crystal, case, theory, remark, result
low-density a-InGaZnO4 model with ρ = 5.24 g·cm⁻³, "O atom (bonded to 2 Ga and 1 Zn; 3.32 Å from the defect) at an O vacancy (charge +2; the missing O was bonded to 2 In and 1 Zn; nearest metals In at 2.0 Å, In at 2.1 Å, Zn at 2.3 Å, Ga at 3.1 Å and Zn at 3.2 Å)", r²SCAN, such values missed their lab check; a learned potential made the glass; includes a lasting rearrangement of the glass, ¹⁷O C_Q 4.84 MHz; ηQ 0.80
"Cu_2 cluster on α-cristobalite SiO2(101) (2.4 OSiMe3/nm², 2.4 OH/nm²)", "best structure from the search, no reaction with the substrate", GGA-PBEsol, the same calculation in r2SCAN+rVV10 missed its lab check; an atom lies within the surface; may include a change of the surface itself, Eb = [n E_adatom/slab − E_cluster/slab − (n − 1) E_slab]/n 1.41 eV; detachment energy of one atom to an isolated adatom 2.82 eV